Calculated properties

r2SCAN run on LiMoO3 in No. 161 finished: formation energy = -2.19 eV per atom
r²SCAN+U run on 4H-SrMnO3 in P63/mmc finished: formation energy = -2.55 eV per atom
r²SCAN+rVV10 run on Pd5As3 in No. 62 finished: formation energy = -0.32 eV per atom
r2SCAN run on GaTa3N6 in No. 11 finished: formation energy = -1.05 eV per atom
r²SCAN+rVV10 run on AlMoO3(PO4) in No. 14 finished: formation energy = -2.53 eV per atom
r²SCAN+rVV10 run on KCaBi in P4/nmm finished: formation energy = -0.87 eV per atom
r2SCAN run on RhOF in No. 31 finished: formation energy = -1.29 eV per atom
r2SCAN run on Li3YMn2Zr2N6 in No. 8 finished: formation energy = -1.19 eV per atom
r²SCAN+rVV10 run on Sb2SiS5 in No. 4 finished: formation energy = -0.45 eV per atom
r2SCAN run on Cu2Be2O5 in No. 5 finished: formation energy = -1.59 eV per atom
r²SCAN+rVV10 run on CsMnP in P4/nmm finished: formation energy = -0.69 eV per atom
r²SCAN+rVV10 run on Sn2BiF in No. 156 finished: formation energy = -0.71 eV per atom